Simulation summary

According to r2SCAN+rVV10, AlHf4S8 [F-43m] has a ΔH_f of -1.66 eV/atom.

At the DFT-HSE06 level, CuAu-ordered In0.5Ga0.5P shows a ΔH_f of -0.40 eV/atom.

At the r2SCAN+rVV10 level, K5O2Br3 [P4/mmm] shows a ΔH_f of -1.65 eV/atom.

At the r2SCAN+rVV10 level, SF7B [P213] shows a ΔH_f of -2.37 eV/atom. In the lab, SF7B (phase not stated) shows a formation enthalpy of -2025 kJ/mol (298 K).

According to DFT-r2SCAN, GaNaSi7 [C2/m] has a ΔH_f of -0.02 eV/atom.

According to DFT-HSE06, Tc2ThH6 [Pnma] has a ΔH_f of -0.32 eV/atom.

At the DFT-r2SCAN level, Y4CON2 [R-3m] shows a ΔH_f of -1.92 eV/atom.

At the DFT-HSE06 level, ZnSi7P2 [R3m] shows a ΔH_f of -0.07 eV/atom.

According to DFT-r2SCAN, Th8Al12La6CaNaSi12O20 [R-3m] has a ΔH_f of -2.25 eV/atom.

At the r2SCAN+rVV10 level, Na8N6O20 [R-3] shows a ΔH_f of -0.93 eV/atom.

According to DFT-r2SCAN, Al2CdS4 [Imma] has a ΔH_f of -1.12 eV/atom.

According to DFT-r2SCAN, CsCuO [I41/amd] has a ΔH_f of -0.96 eV/atom.

At the DFT-r2SCAN level, MgCaLiPTe [P3m1] shows a ΔH_f of -1.27 eV/atom.

According to DFT-r2SCAN, B20 CoGe [P213] has a ΔH_f of -0.02 eV/atom.

According to DFT-r2SCAN, SnLaPb2TlSe4S [R3m] has a ΔH_f of -1.00 eV/atom.

According to DFT-r2SCAN, Al4Pt2Li [P4/mmm] has a ΔH_f of -0.94 eV/atom.

According to DFT-HSE06, TaTlO3F2 [Cc] has a ΔH_f of -2.24 eV/atom.

At the DFT-r2SCAN level, Fe2CoNi5 [I4/mmm] shows a ΔH_f of -0.12 eV/atom.

At the DFT-HSE06 level, CsInTeO3BrCl [P21/c] shows a ΔH_f of -1.40 eV/atom.

At the DFT-HSE06 level, B2O3 [Cc] shows a ΔH_f of -2.38 eV/atom. In experiments on B2O3 (amorphous), the formation enthalpy is -297.6 kcal/mol, or -2.581 eV/atom (298 K, glass).

According to DFT-r2SCAN, AgAsSe [Pna21] has a ΔH_f of -0.01 eV/atom.

At the DFT-PBEsol level, MoZn2 [P63/mmc] shows a ΔH_f of -0.01 eV/atom.

At the DFT-r2SCAN level, ordered HgAs1.5P0.5 [P21] shows a ΔH_f of 0.03 eV/atom.

According to DFT-r2SCAN, LiLa2O6As [P2/c] has a ΔH_f of -2.81 eV/atom.